Calculations on the reaction O-H* + Ru(dmbd)(CO)3 → O-Ru(CO)3(dmbd·H)* (Ru(dmbd)(CO)3 = tricarbonyl(2,3-dimethylbutadiene)ruthenium) at a full inhibitor layer of trimethoxy(propyl)silane (bound by Si(nPr)(OMe)3 + H* → SiC5H13O2* + CH4O; 2.8 per nm²) on a-SiO₂ with an OH site density of 4.1 sites/nm² (1.45 nm² cell, gas at 10 Pa) with transition-state theory on HSE06-D3(BJ)//r²SCAN+rVV10 (remark: not checked against measurements; from a constrained structure, not a true saddle; one patch of a glass that a learned potential made; the final products' energy is unknown; the slab has a lower form; with estimated vibrations) yield a log10 of the site-normalized net reaction rate in s⁻¹ at 150 °C, with competing channels neglected of -64.0, a log10 of the site-normalized net reaction rate in s⁻¹ at 250 °C, with competing channels neglected of -52.4 and a log10 of the site-normalized net reaction rate in s⁻¹ at 350 °C, with competing channels neglected of -44.5.